Simulation summary

Within r²SCAN+rVV10 (on a learned potential's structures, which DFT didn't relax again where its forces were small, with any size correction from that potential's own relaxations), RbBiCl4 (P2/c, #13) is found to have a Cl vacancy migration barrier along the lowest-energy path of 0.118 eV.